Simulation summary

Task: estimate the PET-OMat-S (machine-learned potential) result for the (10-10) ZrRhGa surface (#189) (12.5-Å-thick slab).
Answer: surface energy σ 1.73 J/m^2

Q: What does r2SCAN+rVV10 give for the (100) surface of Nb2RuSi2 (P4/mbm) (6.1 Å film)?
A: The surface energy σ is 2.88 J/m^2.

Q: What does DFT-r2SCAN give for the (100) MgCu2SiS4 surface (#121) (13.4-Å-thick slab)?
A: The surface energy σ is 1.08 J/m^2.

Q: What does PET-OMat-S (machine-learned potential) give for the (110) ZrTiNbN3 surface (#107) (8.8-Å-thick slab)?
A: The surface energy σ is 0.99 J/m^2.

Task: estimate the DFT-PBEsol result for the (10-10) CdCo2F6 surface (#162) (17.9-Å-thick slab) (remark: doubtful: the cells may be in different spin or electronic states, so their differences needn't come from the stated change).
Answer: surface energy σ 0.71 J/m^2

Q: What does SevenNet-0 (machine-learned potential) give for the (110) surface of NbMo3 (Fm-3m) (6.7 Å film)?
A: The surface energy σ is 2.49 J/m^2.

Task: estimate the DFT-HSE06 result for the (11-20) surface of SrMgGa4 (P-6m2) (4.4 Å film) (remark: doubtful: it includes the strain energy of another functional's geometry).
Answer: surface energy σ 0.72 J/m^2

Task: estimate the r2SCAN+SOC result for the (001) ScPtAl surface (#62) (7.5-Å-thick slab) (remark: doubtful: it includes the strain energy of another functional's geometry).
Answer: surface energy σ 1.73 J/m^2